First-principles data

A Zr vacancy (Vac_Zr) in tetragonal V2ZrCaO8 (space group I-4m2) was studied in r2SCAN with HSE06 band edges (remark: further charges may be stable), where its no. of unpaired electrons for defect charge +2 equals 0.00, its no. of unpaired electrons for defect charge +1 equals 1, its no. of unpaired electrons for defect charge 0 equals 0.00, its no. of unpaired electrons for defect charge -1 equals 1, its no. of unpaired electrons for defect charge -3 equals 1 and its no. of unpaired electrons for defect charge -4 equals 0.00.
Within r2SCAN with HSE06 band edges, Li at the Sr position (Li_Sr) in orthorhombic Bi2Sr2O7 (space group Imma) (Wyckoff position 4a at (0, 0, 0), chemical potentials set by the host's decomposition phases) is found to have an E_form at the VBM (q = +1) of 2.05 eV, an E_form at the VBM (q = 0) of 2.71 eV and an E_form at the VBM (q = -1) of 3.42 eV.
A (11-20)-oriented surface of rhombohedral CdK4Cl6 (space group R-3c) (terminated by 2 K over 2 Cl, from the bulk band edges) was studied in r2SCAN+rVV10, where its CBM depth below vacuum equals 1.56 eV.
A (11-20)-oriented surface of rhombohedral La4Ge3S12 (space group R3c) (terminated by S (out of LaS2) over LaS (out of LaS2) and GeS, from the bulk band edges) was studied in HSE06, where its ionisation energy equals 6.82 eV.
Within r2SCAN on a learned potential's paths, Al vacancy diffusion in D022 Al3Ti (space group I4/mmm) (path: the easiest) is found to have a diffusion energy barrier of 0.91 eV.
Within r2SCAN+rVV10, a (010)-oriented surface of orthorhombic CdMgTe2 (space group Amm2) (terminated by a half layer of CdTe over MgTe, from the bulk band edges) is found to have a CBM depth below vacuum of 3.29 eV.
The (101) surface of chalcopyrite CuAlS2 (space group I-42d) (ending in Cu over S and Cu, from the bulk band edges) was studied in r2SCAN, where its ionisation energy equals 5.42 eV.
A (100)-oriented surface of triclinic CaAsO3 (space group P-1) (terminated by 2 O over O, from the bulk band edges) was studied in HSE06, where its ionisation energy equals 7.01 eV.